| Compound | Space group | System | Method | Total magnetic moment per atom [Bohr magnetons per atom] |
|---|---|---|---|---|
| TaCrAlC(11-20) surface | P-6m2 | 7.4-Å-thick slab | DFT (LDA) | 0.36 |
| LiAgPbMnCl6 | R3 | - | PBEsol+SOC | 0.50 |
| CsVS3 | - | (100)-oriented slab, ≈10-Å-thick layer with the outermost S substituted by O, indices in the ordered crystal's lattice basis | DFT-PBEsol | 0.10 |
| In2VFCl4 | P4/mmm | - | mBEEF | 0.25 |
| GdFe2B2(1 0 1) surface | I4/mmm | 13.4-Å-thick slab | DFT (r2SCAN) | 2.04 |
| Co2PdNi2(10-11) surface | R-3m | 4.4-Å-thick slab | DFT-PBEsol | 1.07 |
| RbSmC2O6(0 0 1) surface | C2/c | 10.0-Å-thick slab | DFT-PBEsol | 0.50 |
| GdNbO4 | I41/a | - | hybrid DFT (HSE06) | 1.17 |
| Sr2SnRuO6 | C2/m | - | DFT (r2SCAN) | 0.20 |
| MnBiO4 | - | (110)-oriented slab, ≈8-Å-thick layer with the outermost O substituted by Se, indices in the ordered crystal's lattice basis | hybrid DFT (HSE06) | 0.56 |
| VSnPtS6 | Cm | - | N12 | 0.12 |
| BaMn2Ge2(1 0 1) surface | I4/mmm | 7.7-Å-thick slab | hybrid DFT (HSE06) | 1.20 |
| CoPd8 | I4/mmm | - | OFR2 | 0.51 |
| Co2WSi2(1 0 0) surface | I4/mmm | 3.5-Å-thick slab | DFT-PBEsol | 0.31 |
| RbCoBiCl6 | P312 | - | hybrid DFT (HSE06) | 0.33 |
| Cs2MoOCl5(1 0 0) surface | I4mm | 3.6-Å-thick slab | DFT (LDA) | 0.11 |